compound; symmetry; case; method; result; experiment
ZnSe; R3m; (11-20) surface, film thickness 8.0 Å; DFT-PBEsol; calculated minimum vertical band gap 2.041 eV; bulk ZnSe (F-43m): band gap = 2.8 eV (0 K)
TlCs₂As; P2₁/m; (010) surface, film thickness 5.0 Å; HSE12s; calculated minimum vertical band gap 0.834 eV; -
Ga₂In₃AsSb₄; Cm; (010) surface, film thickness 8.9 Å; hybrid DFT (HSE06); calculated minimum vertical band gap 1.285 eV; -
BiAgF₄; I4₁md; -; HISS+SOC; "calculated minimum vertical band gap 4.672 eV; mh* (harmonic average over directions) 1.722 m_e"; -
AlNaSe₂; I-42d; (110) surface, film thickness 7.0 Å; hybrid DFT (HSE06); calculated minimum vertical band gap 3.614 eV; -
Si; -; -; hybrid DFT (HSE06); calculated minimum vertical band gap 3.308 eV; smallest direct gap = 3.4 eV (298 K, at Γ)
Lu2TiO5; Cmcm; (001) surface, 15.4 Å film; HSE03; calculated minimum vertical band gap 4.289 eV; -
B₄CO₄; I-4; (110) surface, film thickness 8.1 Å; GW (G0W0 from r2SCAN); calculated minimum vertical band gap 7.834 eV; -
In₂Te₅; C2/m; ultrathin sheet, 1L; HSE06+D3; calculated minimum vertical band gap 2.038 eV; -
Pb2HgO2Cl2; C2/m; sheet, 1 layer; hybrid DFT (HSE06); calculated minimum vertical band gap 4.199 eV; -
BaAs₃; P2₁/c; (001) surface, film thickness 8.5 Å; r2SCAN+D3(BJ)-ATM; calculated minimum vertical band gap 0.676 eV; -
ZrPt4S5Se5; Cm; sheet, 1 layer; HSE06+D3(BJ); "calculated minimum vertical band gap 1.838 eV; mh* (harmonic average over directions) 1.656 m_e"; -
SnCdNaKS₄; I-4; (100) surface, film thickness 7.0 Å; hybrid DFT (HSE06); calculated minimum vertical band gap 3.110 eV; -
GaFrSSe; P-1; (100) surface, film thickness 11.1 Å; hybrid DFT (HSE06); calculated minimum vertical band gap 3.352 eV; -
Al₄InP₃Sb₂; R3m; (11-20) surface, film thickness 6.2 Å; sX-LDA; calculated minimum vertical band gap 0.547 eV; -
Cu₂O; Cmcm; (100) surface, film thickness 11.0 Å; r2SCAN+rVV10; calculated minimum vertical band gap 1.036 eV; bulk Cu2O (Pn-3m): band gap = 2.17 eV (0 K, direct)